With DFT-PBE, we obtain for trigonal ZrMoN2 (P-3m1) ((11-20)-plane biaxial strain: +0.5%) a DOS within ~0.2 eV of EF of 0.321 states/eV per atom, an energy difference ΔE with respect to the unstrained lattice of 0.975 meV atom⁻¹ and a direction-averaged in-plane stress σip (positive for tension) of 2.947 GPa. With DFT-PBE, we obtain for a free-standing 2D crystal of ordered InSbS0.5Te2.5 (constrained to the Bi2Sb2STe5 lattice) (remark: doubtful) a CBM depth below vacuum of 4.9 eV. With DFT-PBEsol, we obtain for Cs2HfS3 (P21/m) a shortest Hf–neighbor distance in the first coordination shell of 2.387 Å and a maximum first-shell bond length around hafnium of 2.708 Å. Calculations on cubic perovskite PTO (constrained to the BaTiO3 lattice) with GW (G₀W₀@PBE) yield a calculated band gap Eg of 2.8 eV. Calculations on hexagonal MoVS4 (P-6m2) with vdW-DF-cx yield a calculated band gap Eg of 0.0 eV. With PBE+U, we obtain for monoclinic Ca2Fe3O5 (C2/m) a net magnetization of 0.0 μB per atom. Calculations on orthorhombic VMnB4 (Pmmm) with DFT-PBEsol yield a DOS within ~0.4 eV of EF of 0.410 states/eV per atom and a maximum spin magnetic moment on a single atom of 1.700 Bohr magnetons. With DFT-PBE, we obtain for orthorhombic perovskite cadmium metastannate (remark: doubtful: it includes the strain energy of another functional's geometry) an energy relative to the R-3 phase of 30.45 meV atom⁻¹. Calculations on trigonal ordered Ga0.5Al0.5As (P3m1) with DFT-PBE yield a VRH shear modulus G of 39.21 GPa, a Hill-averaged Young's modulus of 97.68 GPa, an elastic stiffness c11 of 121.9 GPa, an elastic stiffness c12 of 41.26 GPa and an elastic stiffness c13 of 27.40 GPa. With Stillinger-Weber (force field), we obtain for hexagonal ordered Cd0.5Zn0.5S (P63mc) ((10-10)-plane biaxial strain: +1%) an energy difference ΔE with respect to the unstrained lattice of 1.976 meV atom⁻¹ and a direction-averaged in-plane stress σip (positive for tension) of 1.404 GPa. Calculations on rhombohedral CoAsO3 (R3c) (+3% (0001) biaxial strain, out-of-plane dimension fixed) with RPBE (remark: doubtful: the gap is so narrow that the bands may be crossed or inverted) yield a calculated lowest direct band-gap energy E_dir of 0.358 eV. With LDA+U, we obtain for triclinic LiBiV4O12 (P-1) (at 7.5 GPa) (remark: doubtful) a direction-averaged hole mass mh (harmonic mean) of 0.795 m_0. With DFT-PBE, we obtain for WHf2SnS8 (C2/m) a calculated band gap Eg of 0.0 eV. Calculations on monoclinic ordered Hf0.25Zr0.25Ti0.5O2 (Pm) with WC (remark: doubtful) yield a direction-averaged hole mass mh (harmonic mean) of 1.197 m_0. Calculations on GaAlN2 (P3m1) (P3m1 order with 33% unlike pairs) with DFT-PBE yield an E − E(P3m1 order, 17% unlike pairs) of 0.876 meV atom⁻¹. Calculations on hexagonal ordered W0.5Mo0.5SSe (P-6m2) (at 8 GPa) with PBE+D3(BJ) yield a volume per atom of 17 A^3/atom.